HSE06 + spin-orbit coupling run on ordered ZnSn0.5Si0.5N2 (space group Pmn21, orthorhombic), hole-type charge carriers finished: Seebeck coefficient (1e+18 cm⁻³ doping, 300 K) = 610 μV/K, Seebeck coefficient (1e+19 cm⁻³ doping, 300 K) = 413 μV/K, Seebeck coefficient (1e+20 cm⁻³ doping, 300 K) = 224 μV/K, Seebeck coefficient (1e+21 cm⁻³ doping, 300 K) = 72 μV/K